DFT results

Compound; Case; Theory; Remark; Solute segregation energy, referenced to an interstitial site in bulk Cu (negative values favour segregation) [eV]
B-doped Cu Σ5 (210)[001] symmetric tilt grain boundary (fcc); replacing copper 2.6 Å from the grain-boundary plane, one solute atom for every 0.86 nm²; DFT (r2SCAN); this method missed its lab check; -0.80